HSE12s predicts that LuTi3N4 [P63/mmc, hexagonal] has a volume of 10.1 Å³ per atom.
r²SCAN predicts that CoCuO4 [I41md] (on the lattice of IrCuO4) has a density of states within about 0.4 eV of the Fermi level of 0.612 states/eV per atom, a spin polarisation near the Fermi level of -50.91 %, an elastic constant C11 of -4.06 GPa, an elastic constant C12 of -188.3 GPa, an elastic constant C13 of 85.78 GPa and an elastic constant C33 of 181.2 GPa.
MS-B86bl predicts that RuSi [Pmmn, orthorhombic] has a density of states within about 0.2 eV of the Fermi level of 0.465 states/eV per atom and a mean Fermi velocity of 3.930 10⁵ m/s.
r²SCAN+rVV10 gives BS [P63/mmc, hexagonal] an energy of formation of 0.87 eV per atom.